optB88-vdW run on ScSI (R-3m) finished: lowest ω_opt(Γ) (< 0 if imaginary) = 52.97 cm-1
HSE06 run on YRu2Ge2 (I4/mmm), lattice parameters set to CaRu2Ge2 values (remark: without LO-TO splitting) finished: highest Γ-point phonon frequency = 294 cm-1